[ωB97M-V//ωB97X-D3(BJ)] gas-phase ion-pair formation e⁻ + GeCpMe3 → GeCpMe2⁺ + CH3⁻ + e⁻ (remark: not checked against measurements): thermochemical onset at 0 K = 9.09 eV
[HSE06] vacant O site with 2 N occupying 2 adjacent O sites, near the amorphous HfO2/amorphous In2O3 interface, at a depth of 5.4 Å in amorphous HfO2 from interface 1 (remark: one site in one model; one charge is only metastable; a nearby site is lower; a lower state of another sort isn't counted; the defect moves or rebonds away from this site; includes a wider rearrangement of the stack; an unsure charge correction; this method missed its lab check): (+4/+3) charge transition level above the VBM of amorphous In2O3 = 2.44 eV
[B2GP-PLYP-D3(BJ)//ωB97X-D3(BJ)] process RuO3F2(g) + e⁻ → RuO2F2(g) + O⁺(g) + 2e⁻ (remark: not checked against measurements; the double hybrid and the other functionals disagree): thermochemical onset at 0 K = 14.58 eV
[B2GP-PLYP-D3(BJ)//ωB97X-D3(BJ)] gas-phase dissociation InMe2(NiPr2) → InMe2 + NiPr2 (remark: not checked against measurements): dissociation energy at 0 K = 2.73 eV
[r²SCAN+rVV10] Hf(OMe)4 adsorbed on bare RuO2(110), associative (non-dissociative) adsorption at 0.85 nm⁻² (remark: the slab's magnetism is unchecked; the slab's magnetism is probably much exaggerated): substrate deformation energy E_def,sub = 0.77 eV, molecular deformation energy on adsorption = 3.29 eV, interaction energy of adsorbate and substrate frozen in their adsorbed geometries = -8.18 eV, E_c^nl contribution to E_ads = -0.96 eV
[r²SCAN on RPBE geometries] Fe [#229], ⟨100⟩-type edge dislocation, Burgers vector b = ⟨100⟩, line direction ξ = ⟨011⟩, glide on (011), dipole supercell, d_core–core = 19 Å (remark: not checked against measurements): dislocation energy per unit length, including core and elastic contributions = 1.161 eV/Å
[r²SCAN on HSE06 geometries] monoclinic HfO2, vacancy on the Hf sublattice, charge -3, spin 1/2, about C1 symmetry, nucleus: Hf with 7 O at 1.95 to 2.28 Å, 4.65 Å from the atom with the most spin (remark: this charge is never the stable one; the isotropic part lacks core polarization): isotropic hyperfine coupling constant of ¹⁷⁷Hf = 1.92 MHz, ¹⁷⁷Hf anisotropic hyperfine parameter b (A∥ = a + 2b) = 0.33 MHz
[PBE0-D3(BJ)] the gas-phase reaction W(NtBu)2(NMe2)2 → W(NtBu)2(NMe2) + NMe2: R(W-N_LG) in the reactant, LG = leaving group = 1.961 Å, summed Wiberg-Mayer bond order to the departing ligand = 0.89, inverse compliance constant of the breaking bond = 376 N/m, q_Bader(leaving ligand) in the reactant = -0.48 e, ΔE_elec for dissociation into unrelaxed fragments = 373 kJ mol⁻¹